First-principles data

formula & system & method & remark & ⁶⁷Zn quadrupole coupling constant (C_Q) [MHz] & η$_{Q}$ \\
\hline
a-InGaZnO$_{4}$ obtained at a quenching rate of 270 K ps⁻¹ & Zn atom (neighbours O at 1.93, 1.96, 2.17 and 2.38 Å; H at 1.66 Å; nearest metal In at 2.65 Å; 1.66 Å from the defect) at an O vacancy holding one H (charge -1; as H on metal; the missing O was bonded to 1 In, 1 Ga and 1 Zn; nearest metals Zn at 1.6 Å, In at 2.0 Å, Ga at 2.5 Å, Zn at 3.1 Å and Zn at 3.5 Å) & HSE06 on r2SCAN geometries & such values missed their lab check; a learned potential made the glass; it may ionize in a larger cell; metals trap two of the electrons, and in HSE06 such forms are almost never as stable as charge +1; includes a lasting rearrangement of the glass & 44.4 & 0.38 \\